{"formula": "reaction Rh(C2H4)2(acac)* → Rh(C2H4)2* + acac* on Rh(111) precovered with 11.4 Al per nm²", "case": "1.57 nm² cell, acac: acetylacetonate", "xc": "harmonic transition-state theory on RPBE//rev-vdW-DF2", "remark": "the surface itself rearranges; it may split as it lands; the layer has a lower arrangement that the search missed; the search may have missed a lower arrangement of the layer; may be too fast, as any rise to the separated fragments isn't counted", "log10 of the forward rate constant in s⁻¹ (200 °C)": 9.4, "log10 of the forward rate constant in s⁻¹ (300 °C)": 10.2, "log10 of the forward rate constant in s⁻¹ (400 °C)": 10.7}
{"formula": "reaction IrCp(CO)2* → Ir(CO)2* + (Cp)* on Ir(111) precovered with 5.6 CO per nm²", "case": "1.61 nm² cell", "xc": "harmonic transition-state theory on r²SCAN+rVV10//rev-vdW-DF2", "remark": "the same calculation in rev-vdW-DF2 missed its lab check on clean surfaces' barriers; an adsorbate's ring lies on the surface, and has nearly left its metal; may be too fast, as any rise to the separated fragments isn't counted", "log10 of the forward rate constant in s⁻¹ (200 °C)": 7.7, "log10 of the forward rate constant in s⁻¹ (300 °C)": 8.6, "log10 of the forward rate constant in s⁻¹ (400 °C)": 9.3}